Simulation summary

F atom transfer from adsorbed SiF2I2 to the Si-terminated (112) surface of tetragonal WSi2, leaving SiFI2*
functional: rev-vdW-DF2
remark: this method missed its lab check; a lower path, on which other bonds change too, may exist
activation energy from the adsorbed reactant: 0.74 eV
transition-state energy referenced to the vapor-phase reactant: 0.18 eV

Ti2N (space group P4_2/mnm), vacancy-assisted Ru migration, substitutional on the Ti site, paired with V_Ti
functional: RPBE on r2SCAN geometries
remark: the same calculation in r2SCAN missed its lab check
activation energy of diffusion at a fixed vacancy concentration: 2.16 eV

chlorine substituting for oxygen in amorphous indium gallium zinc oxide (In:Ga:Zn = 5:1:6), charge -1, as a chloride ion, with two electrons trapped near it, with Cl bonded to Zn at 2.26 Å, Zn at 2.32 Å, Zn at 2.37 Å, Zn at 2.53 Å
functional: r²SCAN
remark: a learned potential made the glass; in a larger cell the conduction band may take its electrons
highest harmonic LVM wavenumber of the defect in a rigid host: 304 cm^-1
Bader charge q_Bader of that Cl: -0.64 e

4H-SiC (space group P63mc), Fe on Si's site, 4H polytype, charge -2, spin 2, on the hexagonal site of Si, about Cs symmetry, nucleus: Fe with 4 C at 2.04 to 2.05 Å, part of the defect and with the most spin
functional: HSE
remark: transition-metal guests' couplings missed their lab check; sensitive to the k-mesh; the orbital term is left out, and may be large
isotropic ⁵⁷Fe hyperfine coupling constant A_iso: -10.1 MHz
iron-57 axial hyperfine constant (A∥ − A_iso)/2: 5.41 MHz

alpha-GeSe (space group Pnma), Cl on Se's site
functional: HSE
remark: this method missed its lab check
(+1/-1) charge transition level above the VBM: 1.25 eV
(+1/-1) charge transition level below the CBM: 0.12 eV

InGaZnO4 (space group P2/m), W substituting for In next to N substituting for O, cation-ordered cell, minimum-energy defect configuration for every charge state
functional: r²SCAN
remark: not checked against measurements
relaxation volume in charge state +2 with the Fermi level at the valence band maximum: 4.4 Å³
relaxation volume of the defect with charge +2, electron chemical potential at the CBM: 10.7 Å³
linear strain dependence of the formation energy under in-plane biaxial tension on (001), defect charge +2, Fermi level pinned at the valence band edge: 217 meV/%
strain sensitivity of the charged-state formation energy at the VBM, q = +2, uniaxial tensile stress along [100], signed per unit tensile strain: 38 meV/%

bare Cu(111), bis(cyclopentadienyl)ruthenium adsorbed on a full inhibitor layer of ethanol (bound by EtOH → C2H5O* + ½ H2; 4.7 per nm²), 1.48 nm² cell, gas at 10 Pa
functional: transition-state theory on rev-vdW-DF2//r2SCAN+rVV10
remark: not checked against measurements; the inhibitors move aside, over an unknown barrier; with estimated vibrations
log10(θ) at adsorption-desorption equilibrium for the intact molecule, 250 °C, reactions ignored: -8.8

amorphous In-Ga-Zn oxide (In:Ga:Zn = 1:3:2), O atom (bonded to 1 In, 1 Ga and 1 Zn; 2.15 Å from the defect) at an O vacancy (charge +2; the missing O was bonded to 3 Ga; nearest metals Ga at 1.7 Å, Ga at 1.9 Å, Zn at 3.1 Å, Zn at 3.3 Å and Ga at 3.4 Å)
functional: r²SCAN
remark: not checked against measurements; a learned potential made the glass; includes a lasting rearrangement of the glass; without the cell's charged background, about 0.2 eV higher per unit of positive charge; with the core hole its sign may differ
O 1s BE shift (initial state only) vs. mean O BE of the defect-free film: 0.26 eV
change in the atom's initial-state O 1s binding energy on introducing the defect: 0.53 eV